We ran DFT-HSE06 on N at the O position (NO) (site 3 of 3) in LaLuSc$_2$O$_6$ (Imm2) (1 out of 18) (remark: doubtful: it includes the strain energy of another functional's geometry) and found that its substitution energy is 5.7 eV.
We ran HLE16 on Pb$_6$S$_5$Se (C2/m) (remark: doubtful) and found that its mean electron effective mass is 0.25 m_e.